DFT results

When RuCp2 adsorbed on Ru(0001) precovered with 7.5 CO per nm² (supercell area of 1.59 nm²) is calculated with rev-vdW-DF2, the shortest C–Ru bond length between adsorbate and surface is 2.33 angstrom, the maximum Ru–C bond distance in the adsorbate is 2.21 angstrom and the length of the longest C-C bond within the adsorbed species is 1.47 angstrom.